r²SCAN gives CdCsTl3 [I-4m2] a formation energy of -0.1 eV per atom.
r2SCAN+rVV10 gives Pb2S3Tl2 [C2/c] a net magnetic moment of 0.0 μB per atom.
r2SCAN+U predicts that Ni3O8Ra3 [P-3m1] has a density of 7.53 g/cm³ and a states at Fermi level of 0.41 per eV per atom.
r2SCAN+U predicts that Fe3La4O12Ru [P-1] has a largest atomic moment of 3.93 μB, a magnetisation of 0.19 T and a lead of parallel spins over the best other order of -107 meV per magnetic atom.
a study of an altermagnet's splitting in HSE06 (with r2SCAN+U+rVV10's k-mesh correction) gives Cl6CrMn2 [Pnnm] a mean altermagnetic splitting in HSE06 of 0.126 eV.
r2SCAN+rVV10 gives MgZr6Cd [P4/mmm] a formation energy of 0.0 eV per atom.
As measured, Ag2Te (P21/c) has a cohesive energy of 2.82 eV per atom (heats of formation). As measured, Ag2Te (hessite, P21/c) has a density of 8.4 g/cm³ (calculated from X-ray cell). GGA-PBE gives Ag2Te [P63/mmc] a density of 2.51 g/cm³, an energy above competing phases of 145 meV/atom and a cohesive energy of 2.40 eV/atom.
In experiments on CdH2O2 (phase not stated), the density is 4.79 g/cm³ (288 K, listed as trigonal or amorphous). r2SCAN+D4 predicts that CdH2O2 [Fdd2] has a density of 5.29 g/cm³ and an energy above competing phases of 28 meV/atom.
GGA-PBE gives GaLaLi2Se4 [I-42m] a volume of 23 Å³ per atom.
r²SCAN gives CNV2 [P63/mmc] a volume of 9 Å³ per atom.
r2SCAN+rVV10 predicts that In2Li2MgPd3 [Immm] (ISPIN = 1) has a density of 7.51 g/cm³, a cohesive energy of 3.53 eV/atom and a states at Fermi level of 0.344 per eV per atom.
r2SCAN+rVV10 predicts that Cl3PSr3 [Pm-3m] has a formation energy of -2.4 eV per atom.